First-principles data

1. gas-phase reaction VOCl3 + HF → VOFCl2 + HCl: transition-state theory on CCSD(T)//PBE0-D3(BJ) (remark: not checked against measurements; the barrier from the reactants' complex may be much higher) log10 of the rate per molecule in s⁻¹ at a co-reactant partial pressure of 100 Pa and 200 °C -2.8, log10 of the rate per molecule in s⁻¹ at a co-reactant partial pressure of 100 Pa and 300 °C -1.8, log10 of the rate per molecule in s⁻¹ at a co-reactant partial pressure of 100 Pa and 400 °C -1.0
2. free-standing β-Ga2O3 (001) slab (C2/m phase) with 5 cation layers, pristine surface, indexed using lattice parameters 12.2, 3.0 and 5.8 Å: r2SCAN+rVV10 (remark: this method missed its lab check) (d_1,2 − d_bulk)/d_bulk for cation planes numbered from the face with higher E_vac 0.5 %, (d_2,3 − d_bulk)/d_bulk for cation planes numbered from the face with higher E_vac -1.4 %, (d_3,4 − d_bulk)/d_bulk for cation planes numbered from the face with higher E_vac -1.5 %, (d_4,5 − d_bulk)/d_bulk for cation planes numbered from the face with higher E_vac 10.4 %